When ReCu8Ag16P7Se32 in P1, no. 1 is calculated with r2SCAN meta-GGA, the volume per atom is 23.0 A^3/atom. When interstitial H in Al7Sr8 in P2_13, no. 198 is calculated with r2SCAN meta-GGA, the H–host binding energy for a single guest atom is 0.83 eV, the relaxation volume Ω_rel of an interstitial hydrogen atom is -3.2 Å³ and the change in total magnetization of the cell upon insertion of one H atom is -0.81 Bohr magnetons. When CdRbCl3 in Pnma, no. 62 is calculated with the study of doping limits (r2SCAN, against HSE06's band edges), the n-type dopability limit below the conduction-band minimum (CBM) is 0.81 eV and the p-type doping limit above the VBM is 0.45 eV. When YAlSe3 in P21/c (gap: HSE06, wavelength: 589, thickness: 500) is calculated with r2SCAN with independent particles and HSE06's gap, where absorption reaches 1 per μm (remark: by direct transitions alone, 0.27 eV above the indirect gap), the photon energy at which the absorption coefficient reaches 1 μm⁻¹ is 2.88 eV.